First-principles data

cesium pentafluorotellurate(IV) (CsTeF$_{5}$) (space group P1, No. 1)
functional: DFT-r2SCAN
magnetic moment per atom: 0.00 Bohr magnetons per atom

B$_{2}$TeO$_{6}$ (space group P$\bar{3}$, No. 147)
functional: r2SCAN+rVV10
formation energy: -1.85 eV per atom

BiSbO3 (space group P21/c)
functional: G0W0@r2SCAN (with r2SCAN's spin-orbit coupling added)
computed spin-orbit-corrected G0W0 minimum direct gap: 3.38 eV
computed E$_{g}$,dir − E$_{g}$ (G0W0+SOC): 0.00 eV

CaBeO2 (space group I-42d)
functional: DFT-r2SCAN
ion-clamped dielectric constant: 3.41
wavenumber of the softest optical phonon: 164 cm⁻¹
ω$_{max}$(Γ) with LO–TO splitting: 898 cm⁻¹
1/ε$_{∞}$ − 1/ε_0: 0.221

lithium tetrachlorozincate (Li$_{2}$ZnCl$_{4}$) (space group Pmn2$_{1}$, No. 31)
functional: r2SCAN, of the electrons alone, at long wavelengths
birefringence: 0.014
index of refraction: 1.617

SnAs2S (space group Pm)
functional: r2SCAN+rVV10
formation energy: -0.21 eV per atom

Na2MnSbCl (space group P4/nmm)
functional: r2SCAN+rVV10, averaged at 300 K
average hole effective mass: 0.48 mₑ

cubic HfTc2Sb (space group Fm-3m)
functional: DFT-r2SCAN
formation energy: -0.36 eV per atom

Na2Ca2N (space group R-3m)
functional: optB86b-vdW
formation energy: -0.54 eV per atom

TiPdSi (titanium palladium silicide) (space group Pnma, No. 62)
functional: DFT-r2SCAN
charge-current spin polarization P$_{j}$ (majority spin positive): 0.0 %
minimum directional plasma frequency: 0.95 eV
largest principal value of the plasma frequency tensor: 1.17 eV
resistivity × mean free path (ρλ): 107.5 10⁻¹⁶ Ω m²
resistivity–mean free path product along the most favorable axis: 89.0 10⁻¹⁶ Ω m²
resistivity times electron mean free path along the axis where the product is largest: 123.4 10⁻¹⁶ Ω m²

TaMo2C (space group I4/mmm), wavelength: 633, thickness: 10
functional: r2SCAN, from the optical spectrum
intraband plasma frequency: 6.67 eV

Y$_{2}$ThRh$_{9}$H$_{3}$ (yttrium thorium rhodium hydride) (space group P$\bar{3}$m1, No. 164)
functional: DFT-r2SCAN
phonon-limited resistivity at 300 K along the most conductive direction (r2SCAN): 22.29 μΩ cm
r2SCAN electrical resistivity anisotropy ratio (max/min): 1.26
r2SCAN electron-phonon resistivity at 77 K in the Ziman approximation: 3.40 μΩ cm
r2SCAN phonon-limited TCR at 300 K: 0.382 % per K
electron transport lifetime τ$_{tr}$ at 300 K (Drude model, r2SCAN): 7.8 fs
intraband plasma energy at the r2SCAN level: 5.12 eV

lithium metagermanate (Li$_{2}$GeO$_{3}$) (space group C2/c, No. 15)
functional: PBE0
magnetic moment per atom: 0.00 Bohr magnetons per atom

MgBeI$_{4}$ (magnesium beryllium iodide) (space group I$\bar{4}$, No. 82)
functional: DFT (LDA)
computed electronic band gap: 3.63 eV

Li3BiSeBr4 (space group R3m)
functional: r2SCAN+D4
formation energy: -1.34 eV per atom

Mg3GeN (space group Pm-3m)
functional: DFT-PBEsol
magnetic moment per atom: 0.00 Bohr magnetons per atom

intermetallic Lu$_{2}$Mn$_{3}$Al (space group R$\bar{3}$m, No. 166)
functional: DFT-r2SCAN
mass density: 7.91 g/cm³
ΔE vs. competing phases: -5 meV/atom
E$_{coh}$ per atom: 3.91 eV per atom
D(E$_{F}$): 0.83 per eV per atom

AgCdAsO$_{4}$ (space group Fdd2, No. 43)
functional: TASK
computed E$_{g}$,dir^TASK − E$_{g}$,fund^TASK: 0.15 eV

Li$_{2}$Si (lithium silicide) (space group R$\bar{3}$m, No. 166)
functional: DFT-r2SCAN
mass density: 1.38 g/cm³
ΔE vs. competing phases: 35 meV/atom
E$_{coh}$ per atom: 2.84 eV per atom
D(E$_{F}$): 0.17 per eV per atom
measured: Li2Si (C2/m): density = 1.364 g/cm³

KAu(SeH)$_{2}$ (space group C2, No. 5)
functional: r2SCAN+rVV10
atomic volume: 23.4 Å^3/atom

BeHfF$_{6}$ (beryllium hafnium fluoride) (space group C2/c, No. 15)
functional: DFT-r2SCAN
atomic volume: 13.2 Å^3/atom

holmium nitride (HoN) (space group Fm$\bar{3}$m, No. 225)
functional: derived from VASP (r2SCAN) and from harmonic phonons (PBEsol)
C$_{V}$ per unit volume at 298 K from PBEsol harmonic phonons: 2.44 MJ/(m³·K)

β-tellurium trioxide
functional: DFT-r2SCAN
ε$_{static}$ (polaron model input): 12.7

tetragonal AgInGeS4 (space group I-4)
functional: DFT-r2SCAN
static relative permittivity: 9.2